Computed values

reaction Ti(N(CH3)2)3Cp(g) + 2 SiH3CH3(g) → TiSi2(s) + 3 CH3NCH2(g) + 7/3 CH3CCH(g) + 16/3 H2(g)
functional: ωB97M(2) with measured sublimation enthalpies and rev-vdW-DF2's formation energy of the solid
remark: the same calculation in ωB97M-V missed its lab check
reaction enthalpy at 298 K: 7.73 eV

reaction Rh(EtCp)(chd)(g) + 7/2 N2H4(g) → Rh(s) + C6H6(g) + 7 HCN(g) + 9 H2(g), chd: 1,3-cyclohexadiene
functional: ωB97M(2) with measured sublimation enthalpies
remark: the same calculation in ωB97M-V missed its lab check
reaction enthalpy at 298 K: 5.68 eV